1. MgScAlO4 (Imma): r²SCAN me* along b 0.72 m_0, electron m* (∥ a) 0.99 m_0, c-axis electron effective mass 2.2 m_0
2. tetragonal BaRhCuSb2 (P4/nmm): r²SCAN optical absorption per unit volume of a small spherical particle in water between 400 and 700 nm 21 μm²/μm³, optical absorption per unit volume of a small spherical particle in water between 700 and 1350 nm 10 μm²/μm³
3. tetragonal Cs2HgPdCl6 (I4/mmm): r2SCAN+rVV10 B/G 1.93, speed of longitudinal sound waves 2.89 km s⁻¹, transverse sound velocity 1.60 km s⁻¹, Debye velocity 1.78 km s⁻¹, ΘD 173 K, minimum phonon thermal conductivity 0.36 W/m·K
4. tetragonal Fe4Co3 (I4/mmm): r²SCAN volume per atom 11.5 A^3/atom
5. tetragonal Pt2NiIn (I4/mmm): r²SCAN maximum ρλ over the transport axes 11.8 ×10⁻¹⁶ Ω m², transport spin polarization Pt 50 %
6. TiTaFe2 (P4/mmm): r²SCAN Ti 3d orbital occupancy per atom 2.9, centre of gravity of the occupied Ti 3d states with respect to the Fermi energy -2.08 eV, Ta 5d orbital occupancy per atom 4.1, centre of gravity of the occupied Ta 5d states with respect to the Fermi energy -2.91 eV, Fe 3d orbital occupancy per atom 6.9, centre of gravity of the occupied Fe 3d states with respect to the Fermi energy -2.03 eV
7. tetragonal Y2SnTe (P4/mmm): r2SCAN+rVV10 plasma frequency 2.70 eV, vF,rms 5.95 ×10⁵ m/s, ρ·λ 42.3 ×10⁻¹⁶ Ω m², lowest free-carrier plasma energy 2.67 eV, max. plasma freq. 2.76 eV, product of resistivity and electron mean free path along the most favourable axis 41.0 ×10⁻¹⁶ Ω m²
8. monoclinic Cs3TlPu2Cl9 (C2/m): r2SCAN+rVV10 Pu atomic magnetic moment μ(Pu) 5.05 μ_B
9. orthorhombic Y2NiZnSi2 (Pmm2): r²SCAN lightness in the CIE L*a*b* color space 72, a* coordinate in CIELAB color space 12, yellowness (b*) 24, C* 27
10. tetragonal AlZrSbO6 (P42nm): r²SCAN average Bader charge of Al 2.60 e, average Bader charge of Zr 2.73 e, average Bader charge of Sb 3.10 e, average Bader charge of O -1.41 e
11. orthorhombic Pd4AgAu (Cmmm): r²SCAN mean ε2 over 800–2500 nm (interband only, no Drude term) 41
12. monoclinic Sr2GeSe4 (P21/m): r2SCAN+rVV10 dNN(Ge–Se) 2.34 Å, dNN(Sr–Se) 3.11 Å